Calculated properties

1. TaNb2SiC4 (space group P3m1), P3m1 order with 30% unlike pairs: r²SCAN mean atomic volume 13.2 A^3/atom
2. Ga3In8 (space group C2/m, no. 12): optB88-vdW (remark: doubtful: the k-mesh, or the interpolation on it, may be too coarse) mean density of states in a window of roughly ±0.4 eV centred on EF 0.420 states/eV per atom